- In-Zn-O in the amorphous phase (In:Zn at. ratio 5:1), O atom (bonded to 3 In and 1 Zn; to 2 In and 1 Zn without the defect; 3.65 Å from the defect) at an O vacancy (charge +2; the missing O was bonded to 3 In; nearest metals In at 2.2 Å, In at 2.4 Å, In at 2.7 Å, Zn at 2.9 Å and In at 3.4 Å): HSE06 on r²SCAN geometries (remark: such values missed their lab check; a learned potential made the glass) quadrupole coupling C_Q of ¹⁷O 3.73 MHz
- amorphous In-Ga-Zn oxide (In:Ga:Zn = 5:1:6), O atom (bonded to 1 In, 1 Ga and 2 Zn at 1.88 to 2.27 Å), defect-free, quenched sample 6: r²SCAN with semicore states (remark: such values missed their lab check; a learned potential made the glass) quadrupole coupling C_Q of ¹⁷O -2.57 MHz
- amorphous phase of In-Ga-Zn-O with 1:3:6 cation stoichiometry, O atom (bonded to 1 Ga and 3 Zn; 3.09 Å from the defect) (the lower in coupling of 2 such) at an O vacancy (charge 0; the missing O was bonded to 1 Ga and 3 Zn; nearest metals Zn at 1.4 Å, Ga at 1.6 Å, Zn at 2.4 Å, Zn at 2.6 Å and Zn at 3.3 Å): r²SCAN (remark: such values missed their lab check; a learned potential made the glass; includes a lasting rearrangement of the glass) quadrupole coupling C_Q of ¹⁷O -1.91 MHz, field-gradient asymmetry η 0.13
- In-Ga-O in the amorphous phase (In:Ga at. ratio 1:5), O atom (bonded to 3 Ga at 1.80 to 2.10 Å), defect-free quenched configuration #4: r²SCAN with semicore states (remark: such values missed their lab check; a learned potential made the glass; the sign means little, as η is near 1) quadrupole coupling C_Q of ¹⁷O 4.86 MHz
- amorphous In-Ga-Zn oxide (In:Ga:Zn = 2:3:1), O atom (bonded to 3 In at 2.12 to 2.16 Å), defect-free, quenched sample 8: LAK on r²SCAN geometries (remark: such values missed their lab check; a learned potential made the glass) quadrupole coupling C_Q of ¹⁷O 4.97 MHz
- Ga-Zn-O in the amorphous phase (Ga:Zn at. ratio 5:1), O atom (bonded to 2 Ga and 1 Zn at 1.83 to 1.93 Å), defect-free quenched configuration #4: LAK on r²SCAN geometries (remark: such values missed their lab check; a learned potential made the glass) quadrupole coupling C_Q of ¹⁷O 4.48 MHz
- amorphous phase of In-Ga-Zn-O with 1:1:4 cation stoichiometry, O atom (bonded to 1 In, 1 Ga and 2 Zn; 1.91 Å from the defect) at interstitial H (charge +1; as a hydroxyl; nearest metals Zn at 2.4 Å, Zn at 2.4 Å, Zn at 2.5 Å, Zn at 2.7 Å and In at 2.7 Å): LAK on r²SCAN geometries (remark: such values missed their lab check; a learned potential made the glass) quadrupole coupling C_Q of ¹⁷O 2.29 MHz
- amorphous Ga2O3, O atom (bonded to 4 Ga; 3.53 Å from the defect) at an O vacancy holding one H (charge +1; as H on metal; the missing O was bonded to 3 Ga; nearest metals Ga at 1.9 Å, Ga at 2.1 Å, Ga at 2.1 Å, Ga at 3.0 Å and Ga at 3.2 Å): HSE06 on r²SCAN geometries (remark: such values missed their lab check; a learned potential made the glass; the sign means little, as η is near 1) quadrupole coupling C_Q of ¹⁷O 2.32 MHz
- amorphous phase of In-Ga-Zn-O with 1:4:1 cation stoichiometry, O atom (bonded to 2 Ga; to 3 Ga without the defect; 2.60 Å from the defect) at an O vacancy holding two H (charge 0; as two H on metals; the missing O was bonded to 2 Ga and 1 Zn; nearest metals Ga at 1.8 Å, Ga at 2.4 Å, Zn at 2.6 Å, Ga at 3.0 Å and Ga at 3.6 Å): LAK on r²SCAN geometries (remark: such values missed their lab check; a learned potential made the glass; includes a lasting rearrangement of the glass) quadrupole coupling C_Q of ¹⁷O -4.42 MHz
- In-Zn-O in the amorphous phase (In:Zn at. ratio 1:3), O atom (bonded to 1 In and 3 Zn; 2.73 Å from the defect) at an O vacancy holding one H (charge -1; as H on metal; the missing O was bonded to 1 In and 3 Zn; nearest metals Zn at 1.9 Å, Zn at 2.0 Å, Zn at 2.1 Å, In at 2.2 Å and Zn at 3.1 Å): r²SCAN (remark: such values missed their lab check; a learned potential made the glass; it may ionize in a larger cell; metals trap two of the electrons, and in HSE06 such forms are almost never as stable as charge +1) quadrupole coupling C_Q of ¹⁷O -2.16 MHz, field-gradient asymmetry η 0.79
- Ga-Zn-O in the amorphous phase (Ga:Zn at. ratio 1:1), O atom (bonded to 2 Ga and 2 Zn; to 2 Ga and 1 Zn without the defect; 3.12 Å from the defect) at an O vacancy (charge +2; the missing O was bonded to 1 Ga and 2 Zn; nearest metals Zn at 2.5 Å, Zn at 2.5 Å, Ga at 2.8 Å, Ga at 3.1 Å and Ga at 3.4 Å): HSE06 on r²SCAN geometries (remark: such values missed their lab check; a learned potential made the glass; includes a lasting rearrangement of the glass) quadrupole coupling C_Q of ¹⁷O -2.80 MHz
- amorphous phase of In-Ga-Zn-O with 3:1:1 cation stoichiometry, O atom (bonded to 2 In, 1 Ga and 1 Zn; 2.79 Å from the defect) at an O vacancy with one H 3.6 Å away (charge -1; as H on metal; the missing O was bonded to 2 In and 1 Zn; the metals nearest to the vacant site are In at 1.6 Å, In at 2.1 Å, In at 2.2 Å, Zn at 2.6 Å and Zn at 3.1 Å): LAK on r²SCAN geometries (remark: such values missed their lab check; a learned potential made the glass; it may ionize in a larger cell; metals trap two of the electrons, and in HSE06 such forms are almost never as stable as charge +1) quadrupole coupling C_Q of ¹⁷O -2.06 MHz
- Ga-Zn-O in the amorphous phase (Ga:Zn at. ratio 1:5), O atom (bonded to 4 Zn; 3.60 Å from the defect) at interstitial H (charge -1; as a hydroxyl; nearest metals Zn at 2.5 Å, Zn at 2.5 Å, Zn at 2.6 Å, Zn at 2.6 Å and Zn at 2.9 Å): LAK on r²SCAN geometries (remark: such values missed their lab check; a learned potential made the glass; it may ionize in a larger cell; metals trap two of the electrons, and in HSE06 such forms are almost never as stable as charge +1; includes a lasting rearrangement of the glass) quadrupole coupling C_Q of ¹⁷O -2.25 MHz
- amorphous phase of In-Ga-Zn-O with 4:1:1 cation stoichiometry, O atom (bonded to 4 In; 3.87 Å from the defect) at interstitial H (charge -1; as a hydroxyl; nearest metals In at 2.6 Å, In at 2.7 Å, In at 2.7 Å, In at 2.7 Å and In at 2.7 Å): HSE06 on r²SCAN geometries (remark: such values missed their lab check; a learned potential made the glass; the structure isn't a minimum in HSE06; it may ionize in a larger cell; metals trap two of the electrons, and in HSE06 such forms are almost never as stable as charge +1) quadrupole coupling C_Q of ¹⁷O -3.50 MHz
- amorphous phase of In-Ga-Zn-O with 3:2:1 cation stoichiometry, O atom (bonded to 2 In and 1 Ga; 3.08 Å from the defect) at an O vacancy (charge +2; the missing O was bonded to 3 In and 1 Ga; nearest metals In at 2.3 Å, In at 2.4 Å, Ga at 2.4 Å, In at 2.5 Å and Ga at 3.7 Å): HSE06 on r²SCAN geometries (remark: such values missed their lab check; a learned potential made the glass) quadrupole coupling C_Q of ¹⁷O 5.46 MHz
- amorphous Ga-Zn oxide (Ga:Zn = 1:2), O atom (bonded to 1 Ga and 3 Zn; to 1 Ga and 2 Zn without the defect; 3.51 Å from the defect) at interstitial H (charge -1; as a hydroxyl; nearest metals Zn at 2.4 Å, Zn at 2.5 Å, Zn at 2.6 Å, Zn at 2.6 Å and Ga at 3.2 Å): r²SCAN (remark: such values missed their lab check; a learned potential made the glass; metals trap two of the electrons, and in HSE06 such forms are almost never as stable as charge +1; includes a lasting rearrangement of the glass) quadrupole coupling C_Q of ¹⁷O -2.36 MHz, field-gradient asymmetry η 0.66